## AgNaHI (space group P4mm)
PBE results
volume per atom: 24.3 Å³ per atom